Task: estimate the DFT-PBEsol result for cubic Sc₃MgO (No. 221).
Answer: DOS within ~0.4 eV of EF 0.729 states/eV per atom, modulus of rigidity (Hill average) 66.57 GPa, E_VRH 160.6 GPa, stiffness matrix element C11 163.7 GPa, stiffness matrix element C12 54.94 GPa and stiffness matrix element C44 76.21 GPa

Task: estimate the DFT-HSE06 result for Sr substituting for Ca (3-fold site) in Ca5Au2 (P-1) (1 in 20).
Answer: DOS within ~0.4 eV of EF 0.655 states/eV per atom

Task: estimate the HISS result for an As dopant on a P site (4-fold site) in orthorhombic LaRh₂P₂ (No. 69) (substituted fraction x = 1/12).
Answer: DOS within ~0.4 eV of EF 0.265 states/eV per atom

Task: estimate the SCAN+rVV10 result for hexagonal ScNi₃Ga₂ (No. 194).
Answer: DOS within ~0.4 eV of EF 0.459 states/eV per atom

Q: What does DFT-r2SCAN give for a neutral W vacancy in orthorhombic NbWIr₂ (No. 47) (32 atoms/cell)?
A: The DOS within ~0.4 eV of EF is 0.719 states/eV per atom.

Task: estimate the DFT-HSE06 result for orthorhombic Ti₂VMo₅N₄ (No. 25).
Answer: DOS within ~0.4 eV of EF 0.393 states/eV per atom

Task: estimate the r2SCAN+SOC result for a Si dopant on a Ga site (site 1 of 3) in tetragonal Sr₂Cu₃Ga₄Ge (No. 115) (with 6.25% silicon).
Answer: DOS within ~0.4 eV of EF 0.355 states/eV per atom

Q: What does r2SCAN+SOC give for a neutral C vacancy (next to 3 Ti and 3 W) in rhombohedral Ti₄WC₄N (No. 166) (40 atoms/cell)?
A: The DOS within ~0.4 eV of EF is 0.295 states/eV per atom.